1. MgFeAlO4 (Imma): r²SCAN+U formation energy -2.69 eV/atom
2. V2MoB4 (Immm): r2SCAN formation energy -0.70 eV/atom
3. V2RuIr (Cmcm): r2SCAN formation energy -0.47 eV/atom
4. Pd2ZnAl4 (P4/mmm): r2SCAN formation energy -0.52 eV/atom
5. K2Sc2NpS6 (C2/m): r²SCAN+rVV10 formation energy -2.00 eV/atom
6. KNa2YCl6 (R3): r²SCAN+rVV10 formation energy -2.40 eV/atom
7. Ca2MgCu3Ga4 (P-4m2): r2SCAN formation energy -0.32 eV/atom
8. Y2NiPt (Amm2): r2SCAN formation energy -0.86 eV/atom
9. Zr2NiGa8 (P4/mmm): r2SCAN formation energy -0.45 eV/atom
10. C13H13BrO3 (Cc): r²SCAN+rVV10 formation energy -0.18 eV/atom
11. TlCuScBr6 (C2): r²SCAN+U+rVV10 formation energy -1.19 eV/atom
12. Fr2NpBr6 (Fm-3m): r²SCAN+rVV10 formation energy -1.92 eV/atom
13. Ca3RhIn2 (C2/c): r2SCAN formation energy -0.48 eV/atom
14. Au3Sn2Sb2 (C2/m): r²SCAN+rVV10 formation energy -0.04 eV/atom
15. NZP-type RbHf2(PO4)3: r2SCAN formation energy -3.00 eV/atom
16. K4MnNp3O12 (Im-3m): r2SCAN formation energy -2.75 eV/atom
17. LaHfBi3 (Pbcm): r²SCAN+rVV10 formation energy -0.66 eV/atom
18. Cs2Au2NpTe4 (C2/m): r²SCAN+rVV10 formation energy -0.92 eV/atom
19. FeCo4Pt (P6/mmm): r2SCAN formation energy -0.06 eV/atom
20. ordered Ta3W1.5Mo0.5 (P2_1/m): r2SCAN formation energy -0.09 eV/atom
21. CaLaMn2O6 (P21/m): r²SCAN+U formation energy -2.80 eV/atom
22. SmGd3Al4O12 (Pm): r2SCAN formation energy -3.59 eV/atom
23. Am2AlH7 (C2/c): r2SCAN formation energy -0.43 eV/atom
24. Na2BiSnCl8 (P2/m): r²SCAN+rVV10 formation energy -1.46 eV/atom